Calculations on the (11-20) surface of SrCrF6 (R-3m) (10.7 Å film) with HSE06 (remark: doubtful: this k-mesh is coarse for a metal) yield an ionization energy of 9.85 eV.